DFT-r2SCAN gives Ac₃Pd₄ [R3̄, No. 148] a shear modulus of 17 GPa and a Young's modulus of 47 GPa.
DFT-r2SCAN predicts that NaInSn₂P₄ [I4̄, No. 82] has a net magnetic moment of 0.0 μB per atom.
Boltzmann equation in r²SCAN predicts that CuVF6 [P-1] has a share of the lattice thermal conductivity that is tunnelling between modes at 300 K by the Boltzmann equation in r2SCAN of 9.24 % and a mean width of the phonons, as a share of their frequency, at 300 K by the Boltzmann equation in r2SCAN of 3.41 %.
DFT-r2SCAN predicts that CoFe₂N₃(1 0 1) surface [Imm2, No. 44] has a surface energy of 1.3 J/m².
r²SCAN+rVV10 predicts that Li16Cu3Ag4AuSb8 [P-4m2] has a volume of 17 Å³ per atom.
r²SCAN+D4 predicts that W₂Si₃As₃SeS₃ [R3, No. 146] has a bulk modulus of 41 GPa.
DFT-r2SCAN gives LaAuO2 [P2/c] a formation energy of -2.3 eV per atom.
DFT-r2SCAN predicts that Mn₄FeAl₅Si₅ [I4mm, No. 107] has a shear modulus of 144 GPa and a Young's modulus of 342 GPa.
r²SCAN+rVV10 predicts that K₅InSe₄(2 3 0) surface [Pmn2₁, No. 31] has a surface energy of 0.3 J/m².
As measured, Bi2S3 (orthorhombic, Pnma) has a density of 6.81 g/cm³. r²SCAN+D4 predicts that Bi2S3 [C2/m] has a density of 6.24 g/cm³ and an energy above competing phases of 57 meV/atom.
DFT-r2SCAN predicts that MnFeNi₂B₃ [Pnma, No. 62] has a calculated band gap of 0.0 eV.
DFT-r2SCAN gives AgPa₃N₄Se₂ [R3m, No. 160] a net magnetic moment of 0.0 μB per atom.
DFT-r2SCAN gives Pt₂AlO₂ [P3̄m1, No. 164] (remark: the magnetic order is undecided) a net magnetic moment of 0.2 μB per atom.
Boltzmann equation in PET-MAD, on a structure that the potential relaxed and DFT didn't, with Sb's mass set to 75 predicts that CuCdSi₃Sb₅ [P1, No. 1] (temperature: 300, mass of: Sb, mass: 75.0) has a mean lattice thermal conductivity at 300 K by the Boltzmann equation in a learned potential, with one element's mass changed of 7.84 W/(m K), a lattice thermal conductivity in its best direction at 300 K by the Boltzmann equation in a learned potential, with one element's mass changed of 8.14 W/(m K), a lattice thermal conductivity in its worst direction at 300 K by the Boltzmann equation in a learned potential, with one element's mass changed of 7.41 W/(m K), a ratio of the best direction's lattice thermal conductivity to the worst's at 300 K by the Boltzmann equation in a learned potential, with one element's mass changed of 1.10, a mean lattice thermal conductivity with one isotope of each element at 300 K by the Boltzmann equation in a learned potential, with one element's mass changed of 7.97 W/(m K) and a mean width of the phonons, as a share of their frequency, at 300 K by the Boltzmann equation in a learned potential, with one element's mass changed of 0.76 %.
DFT-r2SCAN predicts that YNiC₂ [Amm2, No. 38] has a resistivity at 300 K of a square wire 8 nm wide in r2SCAN, with any correction for spin-orbit coupling of 44.5 μΩ cm, a Drude lifetime of the electrons at 300 K in r2SCAN, with any correction for spin-orbit coupling of 7.6 fs, a phonon-limited resistivity at 77 K by Ziman's formula in r2SCAN, with any correction for spin-orbit coupling of 8.20 μΩ cm, a plasma energy in r2SCAN, with any correction for spin-orbit coupling of 3.21 eV, a rise of the phonon-limited resistivity with temperature at 300 K in r2SCAN, with any correction for spin-orbit coupling of 0.405 % per K and a ratio of the highest to the lowest resistivity by direction in r2SCAN, with any correction for spin-orbit coupling of 3.97.
phonons at Γ and the response to a field (r²SCAN+rVV10) predicts that PbSnS₂ [Pmc2₁, No. 26] (temperature: 600, bands: hse06, carriers: electrons, doping: 19) has a static permittivity, as AMSET was given it of 33.9 and a polar phonon's effective energy of 27 meV.
strained cells' levels (r²SCAN, without spin-orbit coupling) gives NaCdSb [Pnma, No. 62] (temperature: 900, bands: hse06, carriers: holes, doping: 19) a holes' deformation potential of 1.3 eV.
DFT-r2SCAN gives CsTi₄Ge₂Si₂Te₄ [C222, No. 21] a shear modulus of 28 GPa and a Young's modulus of 69 GPa.
r²SCAN+D4 gives the (0001) surface of ScAl2C2 [P-3m1] a surface energy of 1.6 J/m².
r²SCAN+rVV10 gives Hg₂CdZnS₄ [P4̄2m, No. 111] a volume of 24 Å³ per atom.
Experiment gives Fe3O4 (magnetite, Fd-3m) a refractive index of 2.42 (visible). r²SCAN+U predicts that Fe₃O₄ [P4₁, No. 76] has a calculated Kane energy of the transition across the least direct gap of 0.00 eV, a calculated height of the onset of absorption above the band gap of 0.10 eV, a birefringence at 589 nm of 0.078 and a refractive index at 589 nm of 2.55.
DFT-r2SCAN gives the (012) surface of PbLaBi3Nb2O11Te [C2/m] a surface energy of 0.7 J/m².
r²SCAN+rVV10 predicts that TlSn₂Br₅(1 0 2̄) surface [P2₁/c, No. 14] has a surface energy of 0.2 J/m².
DFT-HSE06 predicts that Li₅Ti₄Nb₅SiO₂₅ [P1, No. 1] has a calculated least direct gap of 3.97 eV.
r²SCAN+rVV10 predicts that CsGa₅Sb₆ [P4₂/nnm, No. 134] has a formation energy of -0.3 eV per atom.
DFT-r2SCAN gives Ba₂AgBiTi₄O₁₂ [Amm2, No. 38] a formation energy of -2.9 eV per atom.
r²SCAN+U, at 0 K, by one route gives LiMnF₃ [R3̄, No. 148] a spontaneous polarisation of 0 μC/cm².
DFT-r2SCAN gives Mg₂Cu₃Zn [P4₃32, No. 212] a formation energy of -0.2 eV per atom.
the bands' velocities (r²SCAN, with PBEsol's spin-orbit correction) predicts that Sc₅As₄Te [Immm, No. 71] has a plasma energy in r2SCAN, with any correction for spin-orbit coupling of 3.07 eV.
r²SCAN+U gives Cu₂SO₄ [Fddd, No. 70] a net magnetic moment of 0.0 μB per atom.
DFT-r2SCAN gives the (01-15) surface of Cr4Al [R-3m] a surface energy of 2.4 J/m².
r²SCAN, quasi-harmonic to first order gives Ti₅B₆ [Cmmm, No. 65] a mean linear thermal expansion at 300 K by r2SCAN of 5.8 10⁻⁶/K, a mean linear thermal expansion from 300 to 1000 K by r2SCAN of 7.5 10⁻⁶/K, a mean Grüneisen parameter at 300 K by r2SCAN of 1.34 and a thermal pressure coefficient at 300 K by r2SCAN of 3.79 MPa/K.